First-principles data

At the BEEF-vdW level, a (100) slab of Mg-Pt-Pd compound MgPt5Pd2 in I4/mmm, No. 139 (film thickness 5.8 Å) (remark: doubtful: it includes the strain energy of another functional's geometry) shows a surface energy of 1.77 J/m².
At the PET-MAD-S 1.6 (machine-learned potential) level, L12 Pt3In (111) in Pm-3m, No. 221 (film thickness 6.9 Å) shows a surface energy of 1.44 J/m².
According to optPBE-vdW, Fe2P2O7 (010) in C2/m, No. 12 (film thickness 11.9 Å) (remark: doubtful: it includes the strain energy of another functional's geometry) has a surface energy of 0.57 J/m².
At the HSE06 level, Cs2TiBr5I (100) in I4mm, No. 107 (film thickness 7.7 Å) shows a surface energy of 0.07 J/m².
According to r²SCAN, a (110) slab of zinc titanium oxide ZnTiO3 in P-1, No. 2 (film thickness 11.7 Å) has a surface energy of 1.09 J/m².
At the HSE06 level, a (010) slab of Y-Rh-Zn compound Y6RhZn5 in Cmmm, No. 65 (film thickness 7.4 Å) (remark: doubtful: it includes the strain energy of another functional's geometry) shows a surface energy of 1.20 J/m².
At the HSE03 level, a (100) slab of Nb-Mo compound Nb5Mo4 in I4/mmm, No. 139 (film thickness 14.4 Å) (remark: doubtful: it includes the strain energy of another functional's geometry) shows a surface energy of 3.52 J/m².
According to HSE06, a (110) slab of Pd-Bi compound Pd2Bi in Cmc2_1, No. 36 (film thickness 10.1 Å) (remark: doubtful: it includes the strain energy of another functional's geometry) has a surface energy of 0.70 J/m².
According to WC, the (100) surface of Zn3Sb2 in P-1 (16.9 Å film) (remark: doubtful: it includes the strain energy of another functional's geometry) has a surface energy of 0.37 J/m².
According to MACE-MPA-0 (machine-learned potential), chalcopyrite MgSnSb2 (110) (film thickness 9.2 Å) has a surface energy of 0.41 J/m².
At the HSE06 level, a (11-20) slab of strontium magnesium zinc germanide SrMgZn2Ge2 in P-3m1, No. 164 (film thickness 8.6 Å) (remark: doubtful: it includes the strain energy of another functional's geometry) shows a surface energy of 0.62 J/m².
At the PBEsol level, a (110) slab of barium vanadium sulfide BaVS3 in C222_1, No. 20 (film thickness 11.4 Å) shows a surface energy of 0.33 J/m².
At the r²SCAN level, a (001) slab of Mg-In-Sn compound Mg4In4Sn in I4/mmm, No. 139 (film thickness 8.8 Å) shows a surface energy of 0.60 J/m².
At the MS1 level, the (111) surface of L12 YPd3 in Pm-3m (7.0 Å film) (remark: doubtful: it includes the strain energy of another functional's geometry) shows a surface energy of 1.47 J/m².
According to HSE06, the (100) surface of Ti5In2Sb in I4/mmm (4.1 Å film) (remark: doubtful: it includes the strain energy of another functional's geometry) has a surface energy of 1.50 J/m².
According to LDA, a (101) slab of Ca-Ag-Zn compound Ca5Ag4Zn in P4/mmm, No. 123 (film thickness 10.7 Å) (remark: doubtful: it includes the strain energy of another functional's geometry) has a surface energy of 1.00 J/m².
According to HSE06, KNCO (11-20) in R3m, No. 160 (film thickness 12.5 Å) has a surface energy of 0.17 J/m².
At the HSE12 level, the (10-11) surface of IrCo in R-3m (9.1 Å film) (remark: doubtful: it includes the strain energy of another functional's geometry) shows a surface energy of 2.19 J/m².
At the r2SCAN+rVV10 level, the (100) surface of YCuBC in P4/nmm (7.1 Å film) (remark: doubtful: it includes the strain energy of another functional's geometry) shows a surface energy of 2.29 J/m².
According to SevenNet-l3i5 (machine-learned potential), a (110) slab of Ru-Ir-Ni compound Ru4Ir4Ni in I4/mmm, No. 139 (film thickness 11.3 Å) has a surface energy of 2.72 J/m².
At the SevenNet-0 (machine-learned potential) level, a (110) slab of V-Mn-Co compound V3Mn2Co in P4/mmm, No. 123 (film thickness 8.1 Å) shows a surface energy of 2.42 J/m².
At the HSE06 level, a (110) slab of niobium cobalt germanide NbCoGe in F-43m, No. 216 (film thickness 14.0 Å) (remark: doubtful: it includes the strain energy of another functional's geometry) shows a surface energy of 2.76 J/m².
At the HSE06 level, a (10-10) slab of Sc-Ni-Zn-Ga compound Sc4Ni2ZnGa in R-3m, No. 166 (film thickness 6.6 Å) (remark: doubtful: it includes the strain energy of another functional's geometry) shows a surface energy of 1.48 J/m².
At the r²SCAN level, a (100) slab of vanadium platinum silicide V2PtSi2 in P4/mbm, No. 127 (film thickness 12.4 Å) (remark: doubtful) shows a surface energy of 1.95 J/m².
According to EAM (force field), a (100) slab of Ta-Co compound TaCo5 in Cmmm, No. 65 (film thickness 7.1 Å) has a surface energy of 2.15 J/m².
At the BLYP level, K2HgGeSe4 (100) in I-42m, No. 121 (film thickness 15.9 Å) (remark: doubtful: it includes the strain energy of another functional's geometry) shows a surface energy of 0.15 J/m².
According to HISS, the (010) surface of MgCoGa2 in P21/c (10.7 Å film) (remark: doubtful: it includes the strain energy of another functional's geometry) has a surface energy of 1.65 J/m².
According to SevenNet-l3i5 (machine-learned potential), a (001) slab of Ta-Ru-Pt compound Ta5Ru6Pt in Immm, No. 71 (film thickness 12.7 Å) has a surface energy of 2.29 J/m².
At the r2SCAN+SOC level, a (110) slab of Ta-Pd compound Ta5Pd in P4/mmm, No. 123 (film thickness 4.6 Å) (remark: doubtful: it includes the strain energy of another functional's geometry) shows a surface energy of 2.53 J/m².
According to r²SCAN, a (110) slab of Hf-Ir-Al compound HfIr5Al4 in P4/mmm, No. 123 (film thickness 6.3 Å) has a surface energy of 2.40 J/m².
At the BEEF-vdW level, a (100) slab of cesium gold hydride CsAuH3 in I4/mmm, No. 139 (film thickness 12.5 Å) (remark: doubtful: it includes the strain energy of another functional's geometry) shows a surface energy of 0.17 J/m².
According to r²SCAN, CdHg4Se4Te (100) in I-4m2, No. 119 (film thickness 6.6 Å) has a surface energy of 0.23 J/m².